Simulation summary

When KFe3(HAsO4)2(AsO4)2 (C2/c) is calculated with r2SCAN+U shifted to the HSE06 gap, the direct-transition absorption onset at α = 1 × 10⁴ cm⁻¹ is 4.03 eV, the theoretical absorption onset relative to the band gap is 0.12 eV, the direct-transition absorption onset at α = 10 × 10⁴ cm⁻¹ is 4.52 eV, the 589 nm absorption coefficient due to k-conserving transitions is 0.00 per μm and the η_max of an ideal 0.5 μm thick solar cell (direct transitions only) is 0.0 %.